Computed values

At the WC level, the point defect Co$_{Ta}$[0] in TaNbRu$_4$Co$_2$ (Pmm2, no. 25) (periodic cell with 32 atoms) shows a density of states within about 0.4 eV of the Fermi level of 1.186 states/eV per atom, a spin polarisation near the Fermi level of -2.92 %, a net spin moment of the cell of 2.683 μB and a largest spin moment on one atom of 1.186 μB.
At the HISS level, the (11$\bar{2}$0) CoAs$_2$O$_6$ surface (P$\bar{3}$1m, no. 162) (7.2 Å thick film) (remark: not the ground state) shows a calculated band gap of 4.6 eV.